Simulation summary

Task: estimate the r2SCAN on HSE06 geometries result for Al on Zr's site next to W on Hf's site in HfZrO4 [Pc] (polar orthorhombic phase, Hf and Zr in alternate (001) planes, charge -1, spin 1, about C1 symmetry, nucleus: O with 1 W at 2.10 Å, 2 Zr at 2.15 to 2.27 Å and 1 Hf at 2.25 Å, 2.1 Å from the atom with the most spin) (remark: in a test radical the isotropic part was over 25% off the all-electron value).
Answer: ¹⁷O isotropic hyperfine coupling constant -2.40 MHz and anisotropic ¹⁷O hyperfine coupling constant b (A∥ = a + 2b) 1.66 MHz

Q: What does HSE06 give for an Ag_Ga center in beta-Ga2O3 (charge +1, spin 1/2, on the Ga site with 6 O at a mean 2.00 Å, about C1 symmetry, nucleus: O with 3 Ga at 1.92 to 2.13 Å and 1 Ag at 2.04 Å, 2.7 Å from the atom with the most spin)?
A: The ¹⁷O isotropic hyperfine coupling constant is -13.9 MHz, the anisotropic ¹⁷O hyperfine coupling constant b (A∥ = a + 2b) is -7.33 MHz, the e²qQ/h for ¹⁷O is -5.36 MHz, the quadrupolar asymmetry parameter η_Q is 0.46, the Voronoi atomic spin population ρ is 0.039 electrons and the N_s↑ − N_s↓ in the atom's PAW sphere is 0.002 electrons.

Task: estimate the PBEsol on HSE06 geometries result for a La_Hf-Si_Hf pair in zircon-type HfO4Si (charge -2, spin 1/2, about C1 symmetry, nucleus: O with 1 Si at 1.60 Å and 1 Hf at 2.10 Å, 2.6 Å from the atom with the most spin).
Answer: ¹⁷O isotropic hyperfine coupling constant -56.1 MHz, anisotropic ¹⁷O hyperfine coupling constant b (A∥ = a + 2b) -4.78 MHz, e²qQ/h for ¹⁷O -2.40 MHz and Voronoi atomic spin population ρ 0.048 electrons

Q: What does r2SCAN on HSE06 geometries give for a Ga_Zr-V_O pair in baddeleyite (O2Zr) (charge -2, spin 1/2, on the O site with 3 Zr at a mean 2.09 Å, about C1 symmetry, nucleus: O with 4 Zr at 2.14 to 2.28 Å, 2.21 Å from the atom with the most spin) (remark: in a test radical the isotropic part was over 25% off the all-electron value)?
A: The ¹⁷O isotropic hyperfine coupling constant is -4.53 MHz and the anisotropic ¹⁷O hyperfine coupling constant b (A∥ = a + 2b) is -5.82 MHz.

Q: What does HSE06 give for a Ca_Hf-Ti_Hf pair in monoclinic HfO2 [P2_1/c] (charge -1, spin 1/2, about C1 symmetry, nucleus: O with 3 Hf at 2.15 to 2.18 Å and 1 O at 2.16 Å, with the most spin) (remark: this charge is never the stable one)?
A: The ¹⁷O isotropic hyperfine coupling constant is -70.8 MHz, the anisotropic ¹⁷O hyperfine coupling constant b (A∥ = a + 2b) is -92.2 MHz, the e²qQ/h for ¹⁷O is -8.77 MHz, the quadrupolar asymmetry parameter η_Q is 0.14, the Voronoi atomic spin population ρ is 0.569 electrons and the N_s↑ − N_s↓ in the atom's PAW sphere is 0.013 electrons.

Task: estimate the DD-PBE0 on HSE06 geometries result for an Y_Al-Y_Al pair in alpha-Al2O3 [R-3c] (charge +2, spin 1, about C1 symmetry, nucleus: O with 3 Al at 1.89 to 2.01 Å and 1 Y at 2.52 Å, 7.33 Å from the atom with the most spin).
Answer: ¹⁷O isotropic hyperfine coupling constant -27.0 MHz, anisotropic ¹⁷O hyperfine coupling constant b (A∥ = a + 2b) -51.8 MHz, e²qQ/h for ¹⁷O -11.0 MHz and Voronoi atomic spin population ρ 0.647 electrons

Q: What does HSE06 give for a C_Si-S_O pair in low quartz (O2Si) (charge +1, spin 1/2, about C1 symmetry, nucleus: O with 2 Si at 1.61 to 1.62 Å, 2.96 Å from the atom with the most spin)?
A: The ¹⁷O isotropic hyperfine coupling constant is -1.55 MHz, the anisotropic ¹⁷O hyperfine coupling constant b (A∥ = a + 2b) is -3.79 MHz, the e²qQ/h for ¹⁷O is -5.11 MHz, the quadrupolar asymmetry parameter η_Q is 0.23, the Voronoi atomic spin population ρ is 0.021 electrons and the local p-channel spin population (PAW-sphere projection) is 0.017 electrons.

Q: What does HSE06 give for a Hf_Ge-V_Ge pair in alpha-quartz GeO2 [P3_121] (charge -1, spin 1/2, about C1 symmetry, nucleus: O with 1 O at 1.31 Å and 1 Ge at 1.85 Å, 1.31 Å from the atom with the most spin)?
A: The ¹⁷O isotropic hyperfine coupling constant is -30.4 MHz, the anisotropic ¹⁷O hyperfine coupling constant b (A∥ = a + 2b) is -56.7 MHz, the e²qQ/h for ¹⁷O is -13.0 MHz, the quadrupolar asymmetry parameter η_Q is 0.19, the Voronoi atomic spin population ρ is 0.308 electrons and the N_s↑ − N_s↓ in the atom's PAW sphere is 0.005 electrons.

Task: estimate the HSE06 result for a Ni_Ti center in anatase (O2Ti) (charge +1, spin 1/2, about Cs symmetry, nucleus: O with 1 Ni at 1.84 Å and 2 Ti at 2.17 to 2.39 Å, with the most spin) (remark: a lower, rearranged state exists).
Answer: ¹⁷O isotropic hyperfine coupling constant -58.6 MHz, anisotropic ¹⁷O hyperfine coupling constant b (A∥ = a + 2b) -133 MHz, e²qQ/h for ¹⁷O -12.9 MHz, quadrupolar asymmetry parameter η_Q 0.88, Voronoi atomic spin population ρ 0.929 electrons and N_s↑ − N_s↓ in the atom's PAW sphere 0.014 electrons